amorphous 2:1:2 indium-gallium-zinc oxide, Zn atom (bonded to 4 O; 3.29 Å from the defect) at an O vacancy (charge +2; the missing O was bonded to 1 In and 2 Ga; nearest metals Ga at 2.6 Å, In at 2.7 Å, Ga at 2.8 Å, Zn at 3.3 Å and Ga at 3.3 Å); HSE06 on r2SCAN geometries (remark: such values missed their lab check; a learned potential made the glass; the sign means little, as η is near 1); ⁶⁷Zn C_Q: -20.2 MHz
the gas-phase dissociation ScMe → Sc + CH3; CCSD(T)//ωB97X-D3(BJ) (remark: not checked against measurements); ΔE_diss(0 K): 2.35 eV
molybdenum mononitride in No. 62, one H atom captured by the Mo monovacancy, H coordination: 1 N, incl. E_f(V_Mo) vs. elemental Mo, H source: H2 gas; r2SCAN (remark: not checked against measurements; the defect's cell may have distorted, which slightly raises its energy); solution energy E_sol excluding zero-point energy: 1.32 eV; solution energy E_sol including zero-point energy: 1.48 eV
a shorted capacitor of wurtzite Al0.67Sc0.33N (0001) between Al(111) electrodes, 8 cation planes thick, ordered alloy with zigzag chains of the rarer cation, fcc Al strained to fit the film, abrupt single-domain model, with 1/3 N removed and 1/3 O added for each outermost cation at its top interface, polarized away from the top interface; TASK on r2SCAN+rVV10 geometries (remark: not checked against measurements); Ez in the film (+z along the out-of-plane polarization): 1.8 MV/cm